Computed values

- amorphous SiO2 surface with 4.1 OH groups per nm², band of the antisymmetric C-H stretch of CH2 bonded to C and N (2 modes per cell) at the reacting site after the step O-H* + SiMe3(NEt2) → O-SiMe2(NEt2)* + CH4, simulation cell of 1.5 nm²: rev-vdW-DF2 (remark: not checked against measurements; one small patch, and a learned potential made the glass; the product may have lower forms) IR intensity per cell from the dynamic dipole normal to the surface 6.0 km/mol